Simulation summary

HISS run on an O vacancy near the interface of nitrided SiO2 on the polar faces of 4H-SiC, 1.5 Å into the amorphous SiO2 from interface 2, the C face, (000-1), of 4H-SiC against nitrided SiO2, at a site bonded to 2 Si (remark: one site in one model; the same calculation in HSE06 missed its lab check) finished: defect level (+2/0) above EV of 4H-SiC = 0.88 eV